Computed values

| crystal | case | functional | d(C–I) of the breaking bond [angstrom] | C-I Mayer bond order (breaking bond) | r_Ir–C (forming bond) [angstrom] | BO_Mayer(Ir–C) of the forming bond | r_Ir–I (forming bond) [angstrom] | BO_Mayer(Ir–I) of the forming bond |
|---|---|---|---|---|---|---|---|---|
| transition state of the gas-phase oxidative addition Ir(hfac)(CO)2 + CH3CH2I → Ir(C2H5)(hfac)I(CO)2 | singlet path; hfac: hexafluoroacetylacetonate | ωB97X-D3(BJ) | 2.55 | 0.61 | 2.62 | 0.34 | 2.60 | 0.65 |